Within PBE0-D3(BJ)//ωB97X-D3(BJ), the ligand redistribution CuI(g) + Al(C2H5)3(g) → Cu(C2H5)(g) + Al(C2H5)2I(g) (remark: not checked against measurements) is found to have an enthalpy change of the reaction at 298 K of 16.8 kJ/mol.
The (101) surface of ZrAl3 [I4/mmm] (D023 structure, 15.6 Å slab, relaxed in the 1×1 cell, cut between atomic planes 0.49 Å apart, with Al outermost on both sides, on one of the slab's two faces, for the Zr atom 1.75 Å below the outermost atom) was studied in r²SCAN, where its out-of-plane displacement Δz from the bulk site (positive outward) equals 0.05 Å, its in-plane displacement from the bulk position equals 0.04 Å, its QTAIM atomic charge equals 0.95 e and its closest Zr-Al contact equals 2.837 Å.
Within HISS, the complex formed by a substitutional Al atom and the O interstitial (Al_Si–O_i) in diamond cubic Si (N↑ − N↓ equivalent to 0 μB at q = +1 and 1 μB at q = 0) (remark: one charge is never the lowest (negative U); one vibration describes it poorly; such barriers missed their lab check, and real ones can be far lower) is found to have a height of the crossing point above the initial-state minimum in the configuration coordinate diagram, hole capture at q = 0 of 0.24 eV.
Within LDA, the P21/c monoclinic phase of Hf0.25Zr0.75O2 with Ti dopants occupying 6.25% of cation sites (fully relaxed, single Zr23Hf7Ti2O64 SQS) (remark: not checked against measurements) is found to have a tr(ε_∞)/3 of 5.36.
F on O's site next to F on O's site in HfZrO4 [Pc] (polar orthorhombic phase, Hf and Zr in alternate (001) planes, charge -1, spin 1/2, on the O site with 1 Hf and 2 Zr at a mean 2.11 Å and the O site with 1 Hf and 2 Zr at a mean 2.11 Å, about C1 symmetry, nucleus: O with 2 Hf at 2.04 to 2.07 Å and 2 Zr at 2.18 to 2.83 Å, 2.18 Å from the atom with the most spin) was studied in DD-PBE0 on HSE06 geometries (remark: this charge is never the stable one), where its isotropic hyperfine parameter a for ¹⁷O equals -6.32 MHz, its ¹⁷O dipolar hyperfine coupling T (A∥ = a_iso + 2T) equals -5.73 MHz, its ¹⁷O nuclear quadrupole coupling e²Qq/h equals 1.68 MHz and its spin density integrated over the atom's Voronoi cell equals 0.070 electrons.
Within LAK on r2SCAN geometries, an O atom (of a hydroxyl; neighbours In at 2.08 Å (which has 3 O), In at 2.21 Å (6 O), In at 2.43 Å (5 O); H at 1.017 Å; 1.02 Å from the defect) at interstitial H (charge -1; as a hydroxyl; nearest metals In at 2.6 Å, In at 2.6 Å, In at 2.7 Å, In at 2.8 Å and In at 3.1 Å) in amorphous multicomponent oxide with In, Ga and Zn cations in a mole ratio of 10:1:1 (remark: such values missed their lab check; a learned potential made the glass; it may ionize in a larger cell; metals trap two of the electrons, and in HSE06 such forms are almost never as stable as charge +1) is found to have a ¹⁷O QCC (C_Q) of -4.21 MHz and an asymmetry parameter of the nuclear quadrupole interaction of 0.33.
The reaction Si-O + NH3 → Si-NH2 + H-O of one molecule with one Si-O bond in a-Hf2Si2O5N2 (lowest of all such bonds tested) was studied in rev-vdW-DF2 on r2SCAN+rVV10 geometries (remark: barely checked against measurements; a learned potential made the glass; probably about 0.2 eV too low, to judge by coupled cluster on molecules; the search is unsure in glasses with a metal), where its transition state energy E_TS (referenced to the free gas and pristine glass) equals 0.52 eV.
Within r2SCAN+rVV10 on rev-vdW-DF2 geometries, an ordered monolayer of the carboxylic acid C12H24O3 (R-COOH → RCOO* + ½ H2, R = 11-hydroxyundecyl) on clean cobalt (0001) surface (coverage 3.81 molecules nm⁻², 1 per surface cell) (remark: not checked against measurements; uncertain by about 0.2 μB) is found to have a ΔM_spin of the FM slab upon adsorption of 0.4 μB per molecule.
The band of the C-H stretch of CH3 bonded to N (the higher in wavenumber of 2 such; one mode per cell) at the reacting site after the step SiMe3(NMe2) → SiMe3* + NMe2* on adsorbate-free monoclinic ZrO2(-111) (cell area 1.3 nm²) was studied in rev-vdW-DF2 (remark: not checked against measurements; the product may have lower forms), where its I_IR per cell (E ⊥ surface) equals 17 km/mol.
A Si atom (in C2H10N3Si; bonded to H and 2 N, and to N of the surface) of the adsorbed product of the step N-SiH(NMe2)2* + N2H4 → N-SiH(NMe2)(NHNH2)* + HNMe2 (earlier: SiH(NMe2)3 binds at N-H and loses NMe2 as HNMe2) on β-Si3N4(0001) (6.0 NH2/nm², 6.0 NH/nm²) (surface coverage 0.67 nm⁻²) was studied in HSE06 ΔSCF on r2SCAN+rVV10 geometries (remark: its lab check passed, but had no case like this; the product may have lower forms), where its Si 2p3/2 core ionization energy (relative to the vacuum level of the surface with no adsorbate, calibrated using one experimental peak) equals 105.18 eV and its ΔBE(Si 2p3/2) vs. the substrate peak equals 0.50 eV.
Within HSE06, N on O's site next to P on Si's site in ZrSiO4 [I41/amd] (charge -1, spin 1/2, about C1 symmetry, nucleus: O with 1 P at 1.55 Å and 2 Zr at 2.25 to 2.27 Å, 2.27 Å from the atom with the most spin) (remark: this charge is never the stable one) is found to have an isotropic hyperfine parameter a for ¹⁷O of 6.29 MHz, a ¹⁷O dipolar hyperfine coupling T (A∥ = a_iso + 2T) of -1.17 MHz, a ¹⁷O nuclear quadrupole coupling e²Qq/h of -5.22 MHz, a nuclear quadrupole coupling asymmetry η of 0.46, a spin density integrated over the atom's Voronoi cell of 0.038 electrons and a s-orbital spin population in the atom's PAW sphere of -0.001 electrons.
Within ωB97M-V//ωB97X-D3(BJ), the protolysis reaction IrCl(CO)3(g) + (CH3)3CNH2(g) → Ir((CH3)3CNH)(CO)3(g) + HCl(g) (remark: this method missed its lab check on transition metals' reaction enthalpies) is found to have an enthalpy change of the reaction at 298 K of 99.5 kJ/mol, a free enthalpy of reaction Δ_rG at 100 °C and 1 bar of 112.1 kJ/mol, a free enthalpy of reaction Δ_rG at 200 °C and 1 bar of 115.8 kJ/mol, a free enthalpy of reaction Δ_rG at 300 °C and 1 bar of 119.4 kJ/mol and a free enthalpy of reaction Δ_rG at 400 °C and 1 bar of 123.0 kJ/mol.
Within HISS, interstitial O in amorphous In-Ga-Zn oxide (In:Ga:Zn = 2:1:1) (at a site where it rests at charge 0 as a peroxide ion, with O bonded to In at 2.12 Å, In at 2.22 Å, and O bonded to Zn at 2.01 Å, In at 2.16 Å, Fermi level at the conduction band minimum, against ½O2) (remark: a learned potential made the glass; not checked against measurements, and a related check on crystals missed; one site in one model) is found to have a formation energy in charge state -2 of -1.12 eV.
SiH2Cl2 adsorbed on a bare IrO2(110) slab (molecular adsorption, coverage 0.83 nm⁻²) was studied in r2SCAN+rVV10 (remark: the thin slab distorts; at best metastable, as a reacted form is lower in r2SCAN+rVV10), where its net Bader charge of the adsorbate equals 0.29 e and its work function change upon adsorption equals -1.13 eV.
A Zn dopant on a Ge site (Zn_Ge) in rutile GeO2 (charge 0, spin 1, about Cs symmetry, nucleus: O with 2 Ge at 1.81 to 1.83 Å and 1 Zn at 1.95 Å, 4.04 Å from the atom with the most spin) was studied in HSE06, where its PAW-sphere p spin population of the atom equals 0.058 electrons.
A surface O atom (bonded to 2 H and 3 Mg; donating an H bond to F, donating an H bond to O; 0.2 Å above the adsorbate-free surface's top heavy atom) beside intact adsorbed WF6 on MgO(111) after surface hydroxylation, with 13.1 OH/nm² in bridging positions (surface coverage 1.09 nm⁻²) was studied in PBEsol ΔSCF on r2SCAN+rVV10 geometries (remark: its lab check passed, but had no case like this; at best metastable, as a reacted form is lower; a bond of the surface opens), where its O 1s core ionization energy (relative to the vacuum level of the surface with no adsorbate, calibrated using one experimental peak) equals 536.20 eV and its ΔBE(O 1s) vs. the substrate peak equals 3.84 eV.
The band of the Mo-Cl stretch of Cl bonded to Mo (one mode per cell) at the reacting site before the step O-H* + O-MoO2Cl* → (O)2MoO2* + HCl (earlier: MoO2Cl2 binds at O-H and loses Cl as HCl) on hydroxylated (001) surface of monoclinic HfO2 with 7.6 bridging OH groups per nm² (cell area 1.1 nm²) was studied in PBEsol (remark: not checked against measurements; less sure, as it couples to atoms that were held; rough, from few k-points), where its sum of the two in-plane components of the infrared intensity per cell equals 100 km/mol.
Within r2SCAN on HSE06 geometries, a Fe dopant on a La site (Fe_La) in hexagonal La2O3 [P-3m1] (spin-5/2 defect with charge 0 in a roughly C_3v configuration) is found to have a sum of Fe atomic spin populations of 4.06 electrons, a sum of La atomic spin populations of 0.04 electrons and a sum of O atomic spin populations of 0.89 electrons.
The etch step (*O)3Si(OH) + H2O(g) → (*O)2Si(OH)2 + *OH (H2O breaking the Si-O back bond) on α-quartz SiO2(10-10) with 7.6 vicinal silanols per 100 Å² (1.31 nm² surface cell) was studied in r2SCAN+rVV10, where its Si-O distance at the transition state (a bond that the reaction forms) equals 1.79 Å, its O-H distance at the transition state (a bond that the reaction forms) equals 1.34 Å, its scissile O–H bond length in the transition structure equals 1.10 Å, its scissile Si–O bond length in the transition structure equals 1.95 Å and its lower bound on the imaginary frequency of the transition state equals 568 cm⁻¹.
Within rev-vdW-DF2 on r2SCAN+rVV10 geometries, the reaction Al-N + H2S → Al-SH + H-N of one molecule with one Al-N bond in a-AlN (at one 1.81 Å bond picked for a low transition state and for a low product, with the attacked Al bonded to 4 N, and the leaving N to 4 Al at angles of 86°, 109° and 126° to the bond) (remark: not checked against measurements; a learned potential made the glass; other bonds change too; the search is unsure in glasses with a metal) is found to have a ΔE(free molecule + empty glass → pre-reaction complex) of 1.25 eV.
the reaction H2* → 2 H* on Mo(110) precovered with 1.7 PhMe per nm² (surface cell area 1.75 nm²) was studied in optB88-vdW//rev-vdW-DF2 (remark: the same calculation in rev-vdW-DF2 missed its lab check on clean surfaces' barriers; the search may have missed a lower arrangement of the layer; the clean surface's cell may differ in width), where its change in transition-state energy from the clean surface, with both energies relative to the gas equals 0.01 eV.
A Cl atom (in Cl4W; bonded to W, and to Ni of the surface; Cl-W 2.35 Å, Cl-surface Ni 2.43 Å) of reacted WCl5 (split into Cl4W (on Ni and Si) and Cl (on Si)) on pristine (010) facet of Pnma NiSi (smallest lattice constant b) (surface coverage 0.89 nm⁻²) was studied in PBEsol ΔSCF on r2SCAN+rVV10 geometries (remark: not checked against measurements; the thin slab distorts; the surface is metastable, as it has a lower form; other products may be lower), where its Cl 2p3/2 binding energy shift relative to Cl bonded to H in gas-phase HCl (work function of the adsorbate-free surface added) equals -3.98 eV.
Within PBEsol on r2SCAN+rVV10 geometries, ferroelectric orthorhombic (Pca2_1) Hf0.5Zr0.5O2(001) sandwiched between RuAl(110) electrodes under short-circuit conditions (8 cation planes thick, ordered alloy, CsCl-type RuAl strained to the film, abrupt single-domain model, polarization referenced to cubic fluorite, 1/2 O added per outermost cation at the top interface, P pointing away from the top interface) (remark: the same calculation in HSE06 missed its lab check) is found to have an electron Schottky barrier height with polarization pointing away from the interface of 1.40 eV, an electron barrier Φ_e at the interface with positive bound polarization charge of 1.45 eV, a hole barrier Φ_h at the interface with negative bound polarization charge of 2.65 eV and a depth of the valence-band maximum below the electrode Fermi level (P toward the interface) of 2.60 eV.
Within CCSD(T)//ωB97X-D3(BJ), the gas-phase dissociation AsMe2(OSiMe3) → AsMe2 + OSiMe3 (remark: not checked against measurements) is found to have a D_0 of 3.87 eV.